Task: estimate the r2SCAN result for LiMgOF (Pnma).
Answer: G 61 GPa and elastic modulus (E) 148 GPa

Q: What does r2SCAN give for TaW3Si8 (P4/mmm)?
A: The G is 181 GPa and the elastic modulus (E) is 427 GPa.

Q: What does r2SCAN give for TlCa2W2ReO12 (C2/c)?
A: The G is 22 GPa and the elastic modulus (E) is 58 GPa.

Q: What does r2SCAN give for Mg3Be4P4H2 (R-3m)?
A: The G is 59 GPa and the elastic modulus (E) is 144 GPa.

Task: estimate the r²SCAN+rVV10 result for SrPd3O4 (Pm-3n).
Answer: G 72 GPa and elastic modulus (E) 191 GPa

Task: estimate the r2SCAN result for TaOsB (Pnma).
Answer: G 153 GPa and elastic modulus (E) 394 GPa

Task: estimate the r²SCAN+rVV10 result for NiTiF8 (C2).
Answer: G 20 GPa and elastic modulus (E) 52 GPa

Task: estimate the r²SCAN+U result for CaFe2(PO4)2(OH) (Pbam).
Answer: G 51 GPa and elastic modulus (E) 133 GPa